Computed values

r²SCAN gives Al2Ti2SnSi2O13 in P312 (temperature: 300) a c-axis phonon thermal conductivity κph at T = 300 K (Boltzmann transport equation, r²SCAN meta-GGA) of 10.84 W m⁻¹ K⁻¹.

r2SCAN+rVV10 gives Ti2Co2SnTe in I-42d (temperature: 300) a c-axis phonon thermal conductivity κph at T = 300 K (Boltzmann transport equation, r²SCAN meta-GGA) of 18.62 W m⁻¹ K⁻¹.

r²SCAN gives rhombohedral Al4Au4Sr3Ba3O10 in R3, no. 146 (temperature: 300) a c-axis phonon thermal conductivity κph at T = 300 K (Boltzmann transport equation, r²SCAN meta-GGA) of 0.92 W m⁻¹ K⁻¹.

r²SCAN predicts that rhombohedral GaAlB2O6 in R-3, no. 148 (temperature: 300, grain: 20) has a c-axis phonon thermal conductivity κph at T = 300 K (Boltzmann transport equation, r²SCAN meta-GGA) of 19.68 W m⁻¹ K⁻¹.